ωB97M-V//ωB97X-D3(BJ) run on gaseous ZrClI, name: chloroiodozirconium (remark: a ground state's spin is unsure) finished: Zr 5s contribution to the orbital occupied by the extra electron at the optimized anion geometry = 58 %, Zr 4d contribution to the orbital occupied by the extra electron at the optimized anion geometry = 39 %, √⟨r²⟩ of the excess-electron orbital at the anion's equilibrium structure = 2.2 angstrom
ωB97M-V//ωB97X-D3(BJ) run on gaseous ZrClBr, name: bromochlorozirconium (remark: a ground state's spin is unsure) finished: Zr 5s contribution to the orbital occupied by the extra electron at the optimized anion geometry = 62 %, Zr 4d contribution to the orbital occupied by the extra electron at the optimized anion geometry = 36 %, √⟨r²⟩ of the excess-electron orbital at the anion's equilibrium structure = 2.2 angstrom